Simulation summary

Crystal	Space group	System	Theory	Remark	Result
TaWS3Se	Pm	Sb substituting for S (site 6 of 6), 1 in 12	SOGGA	doubtful: the cells may differ in a second way, such as a distortion that only some of them made, so their differences needn't come from the stated change	DOS within ~0.4 eV of E_F 0.457 states/eV per atom
Ti5Rh4Pt	P4/mmm	(110) surface, 4.1 Å film	HSEsol	-	DOS within ~0.2 eV of E_F 0.702 states/eV per atom
Au2Ag3	-	(100) film, about 10 Å thick, with Cu for the outermost Ag	DFT-PBEsol	-	mean nearest-neighbour distance 2.633 angstrom; thickness between the outermost atoms 6.970 angstrom; distance from a substituted site to the nearest host atom in the film 2.608 angstrom
MgCdZn₂Se₄(010) surface	Cm	4.1 Å thick layer	DFT-r2SCAN	-	surface energy 0.35 J m-2
ZnSnSb2	I-42d	Ag substituting for Sn, 1 in 8	r2SCAN+SOC	doubtful: it includes the strain energy of another functional's geometry	substitution energy 1.32 eV
La2PdGa10	-	(101) film, about 13 Å thick (on the ordered crystal's own axes), with Al for the outermost Ga	DFT-PBEsol	-	DOS within ~0.2 eV of E_F 0.332 states/eV per atom
HfZr₃Al₂	P3̄m1	-	DFT-HSE06	-	bulk modulus B 111 GPa
NiV2Se6	C2/m	sheet, 1 layer	rVV10	-	cleaving energy 0.47 J m-2